ordered Hf0.2Zr0.4Ti0.4N (R-3m) by PET-MAD-S 1.6 (machine-learned potential) → bulk modulus 223 GPa
calcium difluoride (Pmc21) by DFT-PBEsol → low-frequency dielectric constant 8.7 [measured: CaF2 (fluorite, Fm-3m): static permittivity 6.8]
AuCrTe2 (P-3m1) by MACE-MPA-0 (machine-learned potential) (remark: not the ground state) → volume per atom 24.0 A^3/atom
Li2MnTa3O8 (R3m), +1% uniaxial strain along [0001] by DFT-PBE → density of states within about 0.4 eV of the Fermi energy 0.292 states/eV per atom, spin polarisation of the electronic states near the Fermi level 5.95 %, largest local magnetic moment (spin contribution) 4.419 Bohr magnetons, total energy per atom referenced to zero strain 0.409 meV per atom, uniaxial stress σ (positive in tension) 1.160 GPa
Ge5C7 (P3m1) by rVV10 → volume per atom 11.9 A^3/atom
SnPtS4 (C2/m) by PBE+D3(BJ) → volume per atom 20.4 A^3/atom
ordered Hf0.75Ti0.25S2, nanosheet, -1% biaxial strain in its plane by DFT-PBEsol → conduction band minimum below the vacuum level 5.59 eV
ordered LiGa0.5Al0.5O2 (Pc) by DFT-PBEsol → volume per atom 10.5 A^3/atom
ordered AgCoAl0.5Ga0.5O3 (Pmm2), no spin by rev-vdW-DF2 → density of states within about 0.4 eV of the Fermi energy 0.467 states/eV per atom
SnGe2O6 (C2), +2.4% biaxial strain in the (001) plane by DFT-r2SCAN → volume per atom 15.2 A^3/atom
AgTe (P63/mmc) by PET-OMat-S (machine-learned potential) → E − E(Pnma) 45.23 meV per atom
GaAl3S6 (R3), -0.8% biaxial strain in the (0001) plane by SCAN → calculated band gap Eg 2.16 eV